{"formula": "Cs3SiF7", "sg": "P4/mbm", "xc": "r²SCAN", "m_n* parallel to the (001) plane [m_0]": 0.45, "electron effective mass along c [m_0]": 0.48}
{"formula": "SrGe2P2", "sg": "P42mc", "xc": "r²SCAN", "m_n* parallel to the (001) plane [m_0]": 0.31, "electron effective mass along c [m_0]": 1.3}